Simulation summary

| Compound | Space group | System | Method | Adsorption energy of F by r2SCAN [eV] |
|---|---|---|---|---|
| Ru3Rh intermetallic | P2_1/m | (001) slab, slab: large | r2SCAN meta-GGA | -0.39 |